{"compound": "B11 TiAg", "space_group": "P4/nmm", "system": "Cd substituting for Ti, 1 in 16", "method": "PET-MAD-S 1.6 (machine-learned potential)", "substitution energy [eV]": 0.6}
{"compound": "tetragonal Cr3Al4", "space_group": "I4/mmm, tetragonal", "method": "PBEsol", "transverse sound velocity v_t of the polycrystalline aggregate [km/s]": 4.547, "θ_D from the mean sound velocity [K]": 634.1}